{"formula": "TaAlCo2Cu2", "sg": "Imm2", "xc": "SCAN", "remark": "doubtful: it includes the strain energy of another functional's geometry", "mixing energy relative to TaAlCo4 and TaAlCu4 in the F-43m structure [meV/atom]": -15.15}